{"formula": "gas-phase electron-impact dissociative ionization e + PH2(SH) → PH(SH)⁺ + H + 2e", "xc": "CCSD(T)//ωB97X-D3(BJ)", "remark": "not checked against measurements", "thermochemical threshold energy at 0 K [eV]": 11.29}
{"formula": "Si(111) with one H bonded to every outermost Si atom", "case": "etch step Cl(g) → Cl (on the site's own Si), with the surface's Si-Si (the named bond) parted (the first reaction of Cl• near the Si-Si back bond of (*Si)2SiCl2; once the site has reacted with 1 HCl), 1.15 nm^2 surface supercell", "xc": "r2SCAN+rVV10", "remark": "its electronic state is in doubt; the etchant has already bound at the start; the saddle may be that of another motion; without the halogen atom's spin-orbit coupling", "zero-point correction to the transition-state energy (relative to the separated reactants) [eV]": 0.01}
{"formula": "W-site-doped 2H-WSe2 (P63/mmc) with an atomic ratio Nb/(W + Nb) of 2% (3.2×10²⁰ cm⁻³)", "case": "neutral dopants periodically arranged in the layered bulk, cell fixed to the undoped r2SCAN+rVV10 one, spin-orbit interaction omitted", "xc": "LAK on r2SCAN+rVV10 geometries", "remark": "not checked against measurements", "shift of the valence band edge on doping (aligned at the host's cores) [eV]": 0.044, "spectral weight kept by the valence band edge [%]": 97, "share of the valence band edge on Nb [%]": 2.7, "shift of the conduction band edge on doping (aligned at the host's cores) [eV]": 0.018, "spectral weight kept by the conduction band edge [%]": 99, "share of the conduction band edge on Nb [%]": 0.5}
{"formula": "low quartz (SiO2)", "case": "complex formed by a copper interstitial and substitutional boron on the silicon site (Cu_{i}–B_{Si}), charge +1, spin 1/2, about C1 symmetry, nucleus: Si with 4 O at 1.60 to 1.66 Å, 3.4 Å from the atom with the most spin", "xc": "DD-PBE0 on HSE06 geometries", "net spin on the atom (in its Voronoi cell) [electrons]": 0.002}
{"formula": "amorphous InGaZnO4", "case": "O atom (bonded to 2 In, 1 Ga and 1 Zn; 3.41 Å from the defect) at interstitial H (charge -1; as H on metal; nearest metals Zn at 1.7 Å, In at 1.9 Å, Zn at 2.7 Å, In at 2.9 Å and Ga at 3.3 Å)", "xc": "DFT (r2SCAN)", "remark": "not checked against measurements; a learned potential made the glass; usually not the lowest form at this charge; includes a lasting rearrangement of the glass; without the cell's charged background, about 0.2 eV higher per unit of positive charge; with the core hole its sign may differ", "initial-state O 1s binding-energy shift (relative to its element's mean in the defect-free film) [eV]": -0.22, "initial-state O 1s binding-energy shift (relative to the same atom without the defect) [eV]": -0.19}
{"formula": "non-polar orthorhombic (Pbcn) Hf0.5Zr0.5O2 with Al on 12.5% of the cation sites and Ta on 12.5% of the cation sites", "case": "stress-free, one quasi-random Hf12Zr12Al4Ta4O64 cell", "xc": "DFT (r2SCAN)", "remark": "not checked against measurements", "energy relative to the polar Pca21 phase [meV per formula unit]": -19.1}
{"formula": "p(2×2)-O/Ir(111) (0.25 ML, fcc hollow)", "case": "C atom (bonded to O and 2 C) of intact adsorbed acetylacetone (enol), coverage 0.98 × 10¹⁴ cm⁻²", "xc": "r2SCAN ΔSCF on r2SCAN+rVV10 geometries", "remark": "its lab check passed, but had no case like this; a bond of the surface opens", "core-level C 1s binding energy (from the Fermi level, calibrated to one measured line) [eV]": 285.69}
{"formula": "amorphous TiO2 with 4.1 OH per nm²", "case": "reaction O-H* + Hf(NMe2)4 → O-Hf(NMe2)3* + HNMe2 (Hf(NMe2)4 = tetrakis(dimethylamido)hafnium) at a full inhibitor layer of pyridine (bound by pyridine + H* → C5H6N*; 1.4 per nm²), less one molecule per cell,, 1.46 nm² cell", "xc": "HSE06-D3(BJ)//r2SCAN+rVV10", "remark": "not checked against measurements; one patch of a glass that a learned potential made", "reaction energy (from the separated reactants to the adsorbed products) [eV]": -3.52, "reaction energy (from the separated reactants to the separated products) [eV]": -2.13}